When the (010) face of W2MoGe3Si3 (#8) (7.0 Å slab) is calculated with DFT (PBE), the density of states within about 0.2 eV of the Fermi energy is 0.743 states/eV per atom.
When Fe (Fm-3m) is calculated with DFT (PBEsol) (remark: doubtful), the density of states within about 0.2 eV of the Fermi energy is 1.601 states/eV per atom and the mean carrier speed at the Fermi energy is 3.779 10⁵ m/s.
We ran DFT (PBEsol) on the (001) surface of C54 TiGe2 (Fddd) (13.2 Å film) and found that its density of states within about 0.2 eV of the Fermi energy is 0.726 states/eV per atom.
We ran RPBE+D3 on an ultrathin sheet of GeSe2 (#164) (4-layer-thick film) and found that its density of states within about 0.2 eV of the Fermi energy is 0.222 states/eV per atom.
When the (110) face of WMoGeSi3 (#99) (4.6 Å slab) is calculated with PW91, the density of states within about 0.2 eV of the Fermi energy is 0.743 states/eV per atom.
We ran DFT (PBE) on the (001) face of Ta3Ge2Si4 (#21) (20.0 Å slab) and found that its density of states within about 0.2 eV of the Fermi energy is 0.557 states/eV per atom.
When Sr (#229) is calculated with r2SCAN meta-GGA, the density of states within about 0.2 eV of the Fermi energy is 1.617 states/eV per atom and the mean carrier speed at the Fermi energy is 2.966 10⁵ m/s.
When the (100) face of Co2HfSi2 (#139) (7.4 Å slab) is calculated with SCAN, the density of states within about 0.2 eV of the Fermi energy is 0.827 states/eV per atom.
We ran DFT (PBEsol) on PtGe2 (#58) and found that its density of states within about 0.2 eV of the Fermi energy is 0.351 states/eV per atom.
When the (001) face of Te (#221) (9.6 Å slab) is calculated with DFT (PBE) (remark: doubtful), the density of states within about 0.2 eV of the Fermi energy is 0.684 states/eV per atom.
When the (010) surface of AuIn2Sn2 (Fmm2) (4.9 Å film) is calculated with DFT (PBE), the density of states within about 0.2 eV of the Fermi energy is 0.499 states/eV per atom.
We ran r2SCAN meta-GGA on the (100) face of NiPdSi2 (#4) (9.0 Å slab) and found that its density of states within about 0.2 eV of the Fermi energy is 0.336 states/eV per atom.
When BaLu2Zr (#187) is calculated with DFT (PBEsol), the density of states within about 0.2 eV of the Fermi energy is 1.190 states/eV per atom.
When a (010)-oriented slab of TiIrSi2 (roughly 9 angstroms thick, using the ordered phase's crystallographic axes, outermost silicon atoms replaced by aluminum) is calculated with DFT (PBE), the density of states within about 0.2 eV of the Fermi energy is 0.786 states/eV per atom.
When the (110) face of PtSn4 (#68) (5.6 Å slab) is calculated with DFT (PBE), the density of states within about 0.2 eV of the Fermi energy is 0.400 states/eV per atom.
When NbWO4 (#65) is calculated with DFT-LDA, the density of states within about 0.2 eV of the Fermi energy is 0.484 states/eV per atom.
We ran RPBE on the (111) face of AuCu3-type LaPb3 (11.5 Å slab) (remark: doubtful) and found that its density of states within about 0.2 eV of the Fermi energy is 0.798 states/eV per atom.
We ran DFT (PBEsol) on the (11-20) surface of NiAs-type VP (P63/mmc) (12.4 Å film) and found that its density of states within about 0.2 eV of the Fermi energy is 0.771 states/eV per atom.
We ran DFT (PBEsol) on the (100) surface of Cu3Si (I4/mmm) (3.6 Å film) and found that its density of states within about 0.2 eV of the Fermi energy is 0.411 states/eV per atom.
We ran DFT (PBEsol) on the (110) surface of LiRh2As (Fm-3m) (4.1 Å film) and found that its density of states within about 0.2 eV of the Fermi energy is 0.748 states/eV per atom.
We ran AM05 on PtAgCu3 (R3m) and found that its density of states within about 0.2 eV of the Fermi energy is 0.342 states/eV per atom.
We ran r2SCAN meta-GGA on the (110) face of KHg2 (#74) (6.5 Å slab) (remark: doubtful) and found that its density of states within about 0.2 eV of the Fermi energy is 0.545 states/eV per atom.
When the (010) face of ZrGe (#62) (7.9 Å slab) is calculated with DFT-LDA, the density of states within about 0.2 eV of the Fermi energy is 0.545 states/eV per atom.
We ran DFT (PBE) on a (111)-oriented slab of NbIr3 (approximately 9 Å thick, with Ni on the outermost Ir sites) and found that its density of states within about 0.2 eV of the Fermi energy is 0.774 states/eV per atom.